First-principles data

compound & space group & system & theory & remark & mean electron mass [m_e] \\
\hline
triclinic C$_{18}$H$_{12}$Br$_4$ & P-1, No. 2 & - & r2SCAN+D3(BJ) & doubtful & 0.63 \\
tetragonal NaBeSb & P4/nmm, No. 129 & - & hybrid DFT (HSE06) & doubtful: two programs disagree under PBEsol & 0.32 \\
hexagonal CsScS$_2$ & P6$_3$/mmc, No. 194 & P = 1 GPa & hybrid DFT (HSE06) & - & 0.51 \\
NaCaLuH6 & P-6 & +1.6% biaxial strain in the (11-20) plane, other dimensions held & DFT (PBEsol) & doubtful & 1.05 \\